Calculated properties

Compound	Symmetry	System	Theory	Minimum eigenvalue of the G0W0 electron effective mass tensor [mₑ]	me* (G0W0, heaviest direction) [mₑ]	Assured electron DOS mass mde from one-shot GW [mₑ]	G₀W₀ conduction-band complexity factor	Assured Fermi surface complexity factor for electrons from G0W0
orthorhombic BiTiNbO6	Pna2_1	start: r²SCAN, carriers: electrons	G0W0@r²SCAN	1.34	6.09	4.18	2.8	2.8